Simulation summary

Formula	Symmetry	Case	Theory	Remark	Result
ordered Cs₀.₅K₀.₅HO	P1	-	PBEsol	doubtful: it relaxed to a cell whose proportions differ from the given one's by over 8%	maximum phonon frequency at Γ (simulation cell) 3281 cm-1; alloy formation enthalpy from the Cmc21 parent compounds KHO and CsHO 22.63 meV atom⁻¹
HfPt₂Ga	P6₃/mmc	constrained to the TiPt₂Ga lattice	HSEsol	-	DOS near E_F (about ±0.2 eV) 0.305 states/eV per atom
La2In2O2Se3S	Pmc21	-	HISS	-	lowest optical phonon frequency at Γ (imaginary shown as negative) -33.25 cm-1
ordered Hf₀.₅Zr₀.₅VGe	I4mm	-	HSE06	-	average volume per atom 16.5 Å³ per atom
W3MoS5Se3	P3m1	-	GLLB-SC	-	theoretical band gap 1.01 eV
HfV₂TaC₄	Pmm2	constrained to the TiV₂TaC₄ lattice	r²SCAN	-	average nearest-neighbor distance ⟨d_NN⟩ 2.092 angstrom; mean distance d_avg of the 6 nearest atoms from the Hf site 2.185 angstrom
Pt₂IrAg	Pmmm	-	optB88-vdW	-	formation energy per atom 0.14 eV/atom
Hf2InN	R-3m	-	HSE06	-	formation energy per atom -1.03 eV/atom